Computed values

| crystal | symmetry | functional | computed energy gap [eV] | measured |
|---|---|---|---|---|
| BaTaO2N (barium tantalum oxynitride) | Pmc2_1, #26 | r²SCANh | 2.65 | BaTaO2N (cubic perovskite, Pm-3m): optical gap = 1.86 eV (powder, 298 K, UV-vis diffuse reflectance) |